Calculated properties

PET-OMat-S (machine-learned potential) run on VTaNbC3 [P4mm, no. 99] finished: elastic constant C44 = 141.2 GPa, Poisson's ratio (Hill average) = 0.253, longitudinal speed of sound in a polycrystal = 7.494 km/s, transverse speed of sound in a polycrystal = 4.307 km/s, elastic Debye temperature = 646.6 K
PET-OMat-S (machine-learned potential) run on Y2Pt3Si [R-3m, no. 166] finished: elastic constant C44 = 42.94 GPa, Poisson's ratio (Hill average) = 0.304, longitudinal speed of sound in a polycrystal = 4.404 km/s, transverse speed of sound in a polycrystal = 2.336 km/s, elastic Debye temperature = 295.0 K
DFT (PBEsol) run on ZrSiSe [P4/nmm] finished: elastic constant C44 = 88.20 GPa, highest zone-centre vibration of the computed cell = 380.1 cm⁻¹, Poisson's ratio (Hill average) = 0.229, longitudinal speed of sound in a polycrystal = 5.784 km/s, transverse speed of sound in a polycrystal = 3.431 km/s, elastic Debye temperature = 431.2 K
PET-OMat-S+D3(BJ) (machine-learned potential) run on RbLiTe [P-6m2, no. 187] finished: elastic constant C44 = 10.61 GPa, Poisson's ratio (Hill average) = 0.229, longitudinal speed of sound in a polycrystal = 3.125 km/s, transverse speed of sound in a polycrystal = 1.854 km/s, elastic Debye temperature = 190.9 K
SevenNet-l3i5 (machine-learned potential) run on YTlGeBr6 [P312, no. 149] finished: elastic constant C44 = 4.86 GPa, Poisson's ratio (Hill average) = 0.332, longitudinal speed of sound in a polycrystal = 2.103 km/s, transverse speed of sound in a polycrystal = 1.054 km/s, elastic Debye temperature = 104.8 K
PET-OMAD-S (machine-learned potential) run on RuRhGa2 [P4/mmm] finished: elastic constant C44 = 99.48 GPa, Poisson's ratio (Hill average) = 0.301, longitudinal speed of sound in a polycrystal = 5.498 km/s, transverse speed of sound in a polycrystal = 2.934 km/s, elastic Debye temperature = 411.9 K
DFT (PBEsol) run on Cu2InAlSe4 [I-42m] finished: elastic constant C44 = 34.80 GPa, Poisson's ratio (Hill average) = 0.334, longitudinal speed of sound in a polycrystal = 4.365 km/s, transverse speed of sound in a polycrystal = 2.179 km/s, elastic Debye temperature = 257.4 K
DFT (PBEsol) run on CdGaSbSe [R3m, no. 160] finished: elastic constant C44 = 19.77 GPa, Poisson's ratio (Hill average) = 0.302, longitudinal speed of sound in a polycrystal = 3.847 km/s, transverse speed of sound in a polycrystal = 2.050 km/s, elastic Debye temperature = 223.6 K
PET-MAD-S 1.6 (machine-learned potential) run on Ca2Cu3Si [R-3m, no. 166] finished: elastic constant C44 = 29.16 GPa, Poisson's ratio (Hill average) = 0.283, longitudinal speed of sound in a polycrystal = 5.008 km/s, transverse speed of sound in a polycrystal = 2.755 km/s, elastic Debye temperature = 355.2 K
PET-MAD-S 1.6 (machine-learned potential) run on CaY2SnC [P4/mmm, no. 123] finished: elastic constant C44 = 56.68 GPa, Poisson's ratio (Hill average) = 0.166, longitudinal speed of sound in a polycrystal = 5.741 km/s, transverse speed of sound in a polycrystal = 3.634 km/s, elastic Debye temperature = 414.4 K
hybrid DFT (HSE06) run on Al2Tl2TeSe3 [P3m1, no. 156] finished: elastic constant C44 = 22.85 GPa, Poisson's ratio (Hill average) = 0.268, longitudinal speed of sound in a polycrystal = 3.472 km/s, transverse speed of sound in a polycrystal = 1.954 km/s, elastic Debye temperature = 220.7 K
PET-OMat-S (machine-learned potential) run on ScRh2Ni [P4/mmm, no. 123] finished: elastic constant C44 = 99.41 GPa, Poisson's ratio (Hill average) = 0.314, longitudinal speed of sound in a polycrystal = 5.300 km/s, transverse speed of sound in a polycrystal = 2.759 km/s, elastic Debye temperature = 378.0 K
DFT (PBEsol) run on CdZn5S4Te2 [P3m1] finished: elastic constant C44 = 21.22 GPa, Poisson's ratio (Hill average) = 0.318, longitudinal speed of sound in a polycrystal = 4.412 km/s, transverse speed of sound in a polycrystal = 2.279 km/s, elastic Debye temperature = 267.5 K
PET-MAD-S 1.6 (machine-learned potential) run on WSi5C6 [P3m1] finished: elastic constant C44 = 121.4 GPa, Poisson's ratio (Hill average) = 0.221, longitudinal speed of sound in a polycrystal = 9.000 km/s, transverse speed of sound in a polycrystal = 5.386 km/s, elastic Debye temperature = 805.0 K
MACE-MPA-0 (machine-learned potential) run on Sr3Sc2Ag2O5Se2 [I4/mmm, no. 139] finished: elastic constant C44 = 37.35 GPa, Poisson's ratio (Hill average) = 0.273, longitudinal speed of sound in a polycrystal = 4.918 km/s, transverse speed of sound in a polycrystal = 2.746 km/s, elastic Debye temperature = 351.3 K
PET-OMat-S (machine-learned potential) run on Ti4NiAu [P4/mmm] finished: elastic constant C44 = 80.89 GPa, Poisson's ratio (Hill average) = 0.319, longitudinal speed of sound in a polycrystal = 5.161 km/s, transverse speed of sound in a polycrystal = 2.660 km/s, elastic Debye temperature = 352.5 K